{"compound": "SiO2(0001) (α-quartz, 9.7 geminal SiOH/nm²)", "system": "etch step (*O)SiF3 + MeOH(g) → *OH + SiF3(OCH3)(g) (MeOH breaking the last Si-O back bond; once the site has reacted with 1 HF), 1.44 nm² cell", "method": "HSE06-D3(BJ)//r2SCAN+rVV10", "remark": "not checked against measurements", "adsorption energy before reaction (negative if bound) [eV]": -0.56, "reaction energy (from the separated reactants to the separated products) [eV]": 0.30, "reaction energy (from the separated reactants to the separated products, at the best site found) [eV]": 0.05, "reaction energy (from the separated reactants to the adsorbed products, before desorption) [eV]": -0.02}
{"compound": "Si(100)(2×1) with two H atoms per dimer (one on each Si)", "system": "etch step (*Si)2SiBr2 + HBr(g) → (*Si)SiBr3 + *SiH (HBr breaking the Si-Si back bond; once the site has reacted with 1 HBr), 1.18 nm² cell", "method": "r2SCAN+rVV10", "remark": "not checked against measurements", "adsorption energy before reaction (negative if bound) [eV]": -0.17, "reaction energy (from the separated reactants to the product) [eV]": -0.58}
{"compound": "Ge(100)(2×1) with two H atoms per dimer (one on each Ge)", "system": "etch step (*Ge)2GeF2 + HCl(g) → (*Ge)GeClF2 + *GeH (HCl breaking the Ge-Ge back bond; once the site has reacted with 1 HF), 1.28 nm² cell", "method": "RPBE//r2SCAN+rVV10", "remark": "not checked against measurements", "adsorption energy before reaction (negative if bound) [eV]": -0.03, "reaction energy (from the separated reactants to the product) [eV]": 0.30}
{"compound": "Si0.5Ge0.5(100)(2×1) with two H per dimer (one on each atom)", "system": "etch step (*Ge)(*GeH)(*Si)SiF + HF(g) → (*GeH)(*Si)SiF2 + *GeH (HF breaking the Si-Ge back bond), at the Si that starts bonded to F at 1.61, Si at 2.36, Ge at 2.39 and Ge at 2.46 Å, whose 2.39 Å bond breaks, 1.22 nm² cell", "method": "HSE06-D3(BJ)//r2SCAN+rVV10 with a ωB97M-V cluster correction", "remark": "not checked against measurements; one random arrangement of the alloy", "adsorption energy before reaction (negative if bound) [eV]": -0.34, "reaction energy (from the separated reactants to the product) [eV]": -0.67}